Simulation summary

LAK run on CsCuCl2 (space group P4/nmm) finished: mean electron effective mass = 0.34 m_e
r²SCAN+D3(BJ) run on Ca4Cl3FAt4 (space group I-42m) finished: mean electron effective mass = 0.27 m_e
mBJ run on Ga2Sr3O6 (space group I4/mmm) finished: mean electron effective mass = 0.50 m_e
r²SCAN run on AlScIn2As4 (space group R3m) (remark: doubtful) finished: mean electron effective mass = 0.43 m_e
r²SCAN+rVV10 run on Al6InP4Sb3 (space group Cm) finished: mean electron effective mass = 0.34 m_e
TASK run on NbTaMg4N6 (space group C2) finished: mean electron effective mass = 0.45 m_e
GGA-PBEsol run on Zn2RbCsAs2 (space group P-3m1) finished: mean electron effective mass = 0.04 m_e
TM run on As2SnSe5 (space group P1) finished: mean electron effective mass = 0.55 m_e